cubic Ba$_{2}$KBrO$_{6}$ (Fm-3m, #225)
functional: DFT-HSE06
theoretical band-gap energy: 3.56 eV

MnFeO2(OH)2 (P1)
functional: r2SCAN+U+rVV10
enthalpy of formation: -1.56 eV/atom